DFT results

| compound | symmetry | case | theory | remark | result |
|---|---|---|---|---|---|
| Se2SnSr | P4/mmm | - | PET-MAD-S 1.6 (machine-learned potential) | - | V/N 29 A^3/atom |
| In2Se4Sn | - | two-dimensional (2D) nanosheet | DFT (PBEsol) | - | mean density of states in a window of roughly ±0.2 eV centred on EF 0.268 states/eV per atom |
| C2SiW | P6_3mc | +3% biaxial strain in the (0001) plane | DFT (PBE) | - | lowest zone-centre optic mode frequency (negative when imaginary) 53.80 cm-1 |
| Ga2AlP3 | P3m1 | - | optB88-vdW | - | V/N 21 A^3/atom |
| Co5CuTe8 | F-43m | - | PET-OMat-S (machine-learned potential) | - | V/N 22 A^3/atom |
| alpha-Cr2O3 | - | +1% biaxial strain in the (11-20) plane, other dimensions held | rigid-ion Morse (force field) | - | elastic strain energy 3.240 meV per atom; average in-plane stress (tensile positive) 5.157 GPa |
| PbSSeSn | P3m1 | - | HSE06@PBE | - | calculated band gap Eg 1.1 eV |
| CuMg4Se5 | I4/mmm | +0.75% biaxial strain in the (001) plane | PET-OMat-S (machine-learned potential) | - | V/N 20 A^3/atom |
| Pb2SSe | Amm2 | - | LDA (VWN) | - | CBM effective mass 0.13 m0 |
| γ-HMnO2 | P2_1/c | +0.75% shear strain between [100] and [010] | DFT (r2SCAN) | doubtful: the k-points may have missed a band edge, or a crossing of bands | calculated band gap Eg 1.2 eV |
| CdNi3O4 | Pm-3m | - | DFT-LDA | doubtful | magnetic moment 0.0 Bohr magnetons per atom |
| GaAl5P3As3 | P3m1 | +2% biaxial strain in the (0001) plane, other dimensions held | DFT (r2SCAN) | without LO-TO splitting | top zone-centre optical mode 451 cm-1 |